ordered Sb2S1.5Se1.5, two-dimensional (2D) nanosheet, biaxially strained in plane by +2%
functional: SCAN
remark: doubtful
ionization energy: 5.8 eV

PbFI, sheet, +2% uniaxial strain in its plane, at right angles to a shortest lattice vector, other dimensions held
functional: PBEsol
ionization energy: 6.5 eV